{"compound": "Al5 Ga4 Zn1", "space_group": "P-1, no. 2", "system": "Ge dopant on a Ga site (Ge_Ga) (site 2 of 2), sublattice concentration 1/20", "method": "DFT (r2SCAN)", "ΔE_sub [eV]": 0.49}
{"compound": "WZn6", "space_group": "Fm-3m", "system": "Mo substituting for W, 1 in 4", "method": "r2SCAN-L", "remark": "doubtful: it includes the strain energy of another functional's geometry", "ΔE_sub [eV]": -0.48}
{"compound": "Na5Li3", "space_group": "Im-3m", "system": "Mg substituting for Na (next to 8 Na), 1 in 20", "method": "hybrid DFT (HSE06)", "remark": "doubtful: it includes the strain energy of another functional's geometry", "ΔE_sub [eV]": 0.35}
{"compound": "ordered CuIn1.5Ga0.5", "space_group": "P-4m2, no. 115", "system": "Sn dopant on an In site (Sn_In) (site 2 of 3), sublattice concentration 1/12", "method": "r2SCAN+SOC", "ΔE_sub [eV]": 0.14}
{"compound": "Au4 Ga3 La2 Zn1", "space_group": "C222, no. 21", "system": "Y dopant on a La site (Y_La), sublattice concentration 1/6", "method": "SG4", "remark": "doubtful: it includes the strain energy of another functional's geometry", "ΔE_sub [eV]": 0.34}
{"compound": "B4 Ta3", "space_group": "Immm, no. 71", "system": "Nb dopant on a Ta site (Nb_Ta) (12-fold site), sublattice concentration 1/15", "method": "AM05", "remark": "doubtful: it includes the strain energy of another functional's geometry", "ΔE_sub [eV]": -0.05}
{"compound": "As4 In2 Sn1 Zn1", "space_group": "I-42m, no. 121", "system": "Au dopant on a Zn site (Au_Zn), sublattice concentration 1/4", "method": "DFT (r2SCAN)", "ΔE_sub [eV]": 1.33}
{"compound": "Ca2 Ge4 Nb1 Pt3", "space_group": "C222, no. 21", "system": "Al dopant on a Ge site (Al_Ge) (site 3 of 3), sublattice concentration 1/12", "method": "DFT (PBEsol)", "ΔE_sub [eV]": 0.74}
{"compound": "ThSi2-type yttrium disilicide", "system": "Cd dopant on an Y site (Cd_Y), sublattice concentration 1/18", "method": "DFT (PBEsol)", "ΔE_sub [eV]": 3.76}
{"compound": "ordered Cs0.5Rb0.5Te0.5Se0.5", "space_group": "P3m1, no. 156", "system": "As dopant on a Te site (As_Te), sublattice concentration 1/9", "method": "PET-OMat-S (machine-learned potential)", "ΔE_sub [eV]": 1.45}
{"compound": "Mo1 Pd1 Ti2", "space_group": "P4/mmm, no. 123", "system": "vanadium dopant on a Mo site, sublattice concentration 1/8", "method": "SevenNet-l3i5 (machine-learned potential)", "ΔE_sub [eV]": 0.31}
{"compound": "Ga5P3Se3", "space_group": "Pm", "system": "S substituting for Se (2-fold site), 1 in 9", "method": "DFT (r2SCAN)", "ΔE_sub [eV]": -0.22}
{"compound": "Cd1 Pb1 Se4 Sn2", "space_group": "P2/m, no. 10", "system": "Br dopant on a Se site (Br_Se) (next to 1 Cd, 2 Pb and 3 Sn), sublattice concentration 1/16", "method": "vdW-DF3-opt2", "remark": "doubtful: it includes the strain energy of another functional's geometry", "ΔE_sub [eV]": -0.15}
{"compound": "ordered Ga0.8Al0.2P0.4Sb0.6", "space_group": "Cm, no. 8", "system": "Se dopant on a P site (Se_P) (next to 1 Al and 3 Ga), sublattice concentration 1/6", "method": "rVV10", "remark": "doubtful: it includes the strain energy of another functional's geometry", "ΔE_sub [eV]": -0.03}
{"compound": "Cu1 In1 S1 Te1", "space_group": "Cc, no. 9", "system": "Sb dopant on a Te site (Sb_Te), sublattice concentration 1/8", "method": "DFT (PBEsol)", "ΔE_sub [eV]": 0.92}
{"compound": "Cu1 Te4 Ti2", "space_group": "I41/amd, no. 141", "system": "Sn dopant on a Ti site (Sn_Ti), sublattice concentration 1/8", "method": "DFT (PBEsol)", "ΔE_sub [eV]": 1.17}
{"compound": "plattnerite (plumbic oxide)", "system": "C dopant on an O site (C_O), sublattice concentration 1/16", "method": "DFT (r2SCAN)", "ΔE_sub [eV]": 6.85}
{"compound": "Au5Sn", "space_group": "R32", "system": "Li substituting for Au (next to 10 Au and 2 Sn), 1 in 20", "method": "DFT (r2SCAN)", "ΔE_sub [eV]": -1.40}
{"compound": "zinc-blende Si0.5Ge0.5", "system": "Se dopant on a Ge site (Se_Ge), sublattice concentration 1/27", "method": "hybrid DFT (HSE06)", "remark": "doubtful: it includes the strain energy of another functional's geometry", "ΔE_sub [eV]": 1.61}
{"compound": "Au4 Bi1 In7", "space_group": "P-43m, no. 215", "system": "Cd dopant on an In site (Cd_In) (site 1 of 3), sublattice concentration 1/14", "method": "SevenNet-0 (machine-learned potential)", "ΔE_sub [eV]": -0.01}
{"compound": "I1 N3 Rb2", "space_group": "P4/mbm, no. 127", "system": "Ge dopant on a N site (Ge_N) (5-fold site), sublattice concentration 1/12", "method": "r2SCAN+D3(BJ)-ATM", "ΔE_sub [eV]": 2.61}
{"compound": "Pd1 Sn3 Sr2", "space_group": "Fmmm, no. 69", "system": "Li dopant on a Pd site (Li_Pd), sublattice concentration 1/4", "method": "MACE-MPA-0 (machine-learned potential)", "ΔE_sub [eV]": 0.53}
{"compound": "As1 Ga5 In2 P6", "space_group": "P1, no. 1", "system": "Al dopant on an In site (Al_In) (next to 2 As and 2 P), sublattice concentration 1/4", "method": "PET-OMat-S (machine-learned potential)", "ΔE_sub [eV]": -0.83}
{"compound": "Mn5Si3-type Zr5Si3", "space_group": "P63/mcm", "system": "Ta substituting for Zr (8-fold site), 1 in 20", "method": "DFT (PBEsol)", "ΔE_sub [eV]": 0.32}
{"compound": "Al5 Cu1", "space_group": "P4/mmm, no. 123", "system": "Si dopant on an Al site (Si_Al) (site 1 of 3), sublattice concentration 1/20", "method": "SCAN+rVV10", "remark": "doubtful: it includes the strain energy of another functional's geometry", "ΔE_sub [eV]": 0.52}
{"compound": "Ca2 Sr5", "space_group": "C2/m, no. 12", "system": "Hf dopant on a Ca site (Hf_Ca), sublattice concentration 1/8", "method": "PET-OMat-S (machine-learned potential)", "ΔE_sub [eV]": 2.50}
{"compound": "B2 Cr1 V1", "space_group": "Amm2, no. 38", "system": "Ti dopant on a vanadium site (Ti_V), sublattice concentration 1/7", "method": "PET-OMat-S (machine-learned potential)", "ΔE_sub [eV]": -0.09}
{"compound": "ordered Pb3SnS3.5Se0.5", "space_group": "Pmmm, no. 47", "system": "In dopant on a Sn site (In_Sn), sublattice concentration 1/4", "method": "N12", "ΔE_sub [eV]": 0.38}
{"compound": "N4 Y1 Zr4", "space_group": "I4/m, no. 87", "system": "P dopant on a N site (P_N), sublattice concentration 1/16", "method": "hybrid DFT (HSE06)", "ΔE_sub [eV]": 2.23}
{"compound": "Mg2VRh5B2", "space_group": "P4/mbm", "system": "Ta substituting for V, 1 in 4", "method": "PET-OMat-S (machine-learned potential)", "ΔE_sub [eV]": -0.34}
{"compound": "Cd7 S6 Se1", "space_group": "R3m, no. 160", "system": "Te dopant on a S site (Te_S) (site 2 of 6), sublattice concentration 1/18", "method": "PET-OMAD-S (machine-learned potential)", "ΔE_sub [eV]": 0.71}
{"compound": "Ga1 Hf1 V1", "space_group": "Imma, no. 74", "system": "W dopant on a vanadium site (W_V), sublattice concentration 1/12", "method": "DFT (r2SCAN)", "ΔE_sub [eV]": 0.22}